Computed values

## trigonal C2PbSi (space group #156)
PBE results
lowest zone-center optical phonon frequency (negative if imaginary): 137.1 cm^-1

## tetragonal BaBr6Cs2Pb (space group #123)
PBE+D3 results
hole eff. mass (directional harmonic avg.): 0.299 m_0